DFT results

At the r2SCAN level, Mg2Co3Ga [R-3m, No. 166] (biaxially strained by -1% in the (0001) plane) shows a N(E) within ~0.2 eV of EF of 0.327 states/eV per atom, a near-EF spin polarization of -24.46 %, a max. atomic spin moment ms of 1.596 μB, an E(ε) − E(0) of 2.555 meV/atom and a direction-averaged in-plane stress σip (positive for tension) of -3.007 GPa.
According to BEEF-vdW, WC-type ZrSe has a N(E) within ~0.2 eV of EF of 0.105 states/eV per atom.
At the LDA level, Hf2TaSe4Te2 [P3m1, No. 156] shows a N(E) within ~0.2 eV of EF of 0.396 states/eV per atom.
At the r2SCAN level, NaBi2 [Fd-3m, No. 227] (remark: doubtful) shows a N(E) within ~0.2 eV of EF of 0.580 states/eV per atom.
According to PBEsol, SiC [P-6m2] has a N(E) within ~0.2 eV of EF of 0.288 states/eV per atom, an average electron speed at the Fermi level of 10.78 10⁵ m/s and an energy relative to the P63mc phase of 1237 meV/atom.
According to HSE06, WMnNiAl [F-43m, No. 216] has a N(E) within ~0.2 eV of EF of 0.628 states/eV per atom, an average electron speed at the Fermi level of 4.185 10⁵ m/s, a GH of 55.82 GPa, a VRH-averaged elastic modulus E of 155.5 GPa, a C11 of 255.8 GPa and a C12 of 235.1 GPa.
At the revTPSS level, W2RuNi [P4/mmm, No. 123] shows a N(E) within ~0.2 eV of EF of 0.543 states/eV per atom and an average electron speed at the Fermi level of 5.246 10⁵ m/s.
According to r2SCAN, NbPd2Cu [P4/mmm, No. 123] has a N(E) within ~0.2 eV of EF of 1.096 states/eV per atom, an average electron speed at the Fermi level of 2.122 10⁵ m/s, a near-EF spin polarization of 56.75 % and a max. atomic spin moment ms of 1.126 μB.
At the SCAN+rVV10 level, MoCr7 [I4/mmm, No. 139] shows a N(E) within ~0.2 eV of EF of 0.602 states/eV per atom.
At the r2SCAN+SOC level, IrO2 [P42/mnm] (-1% uniaxial strain along [100]) shows a N(E) within ~0.2 eV of EF of 0.452 states/eV per atom, an E(ε) − E(0) of 0.332 meV/atom and a uniaxial stress (+ tensile, − compressive) of -0.994 GPa.
According to rVV10, Hf2IClBr4 [Pm, No. 6] has a N(E) within ~0.2 eV of EF of 0.462 states/eV per atom, a GH of 9.97 GPa, a VRH-averaged elastic modulus E of 25.29 GPa and a Poisson's ratio (Voigt–Reuss–Hill average) of 0.268.
According to rMS-RPBEl, MgSc4Zr [P4/mmm, No. 123] has a N(E) within ~0.2 eV of EF of 1.440 states/eV per atom.
At the WC level, NiSi2 [Pnnm] (on the lattice of PtSi2) shows a N(E) within ~0.2 eV of EF of 0.415 states/eV per atom.
According to BLYP, Ni5Cu [P4/mmm, No. 123] has a N(E) within ~0.2 eV of EF of 1.572 states/eV per atom, a near-EF spin polarization of -75.75 % and a max. atomic spin moment ms of 0.665 μB.
At the AM05 level, ScRh3 [Pm-3m, No. 221] shows a N(E) within ~0.2 eV of EF of 0.992 states/eV per atom and an average electron speed at the Fermi level of 3.826 10⁵ m/s.
At the HSE06 level, Cu5Ag [P-6m2, No. 187] (remark: doubtful) shows a N(E) within ~0.2 eV of EF of 0.246 states/eV per atom.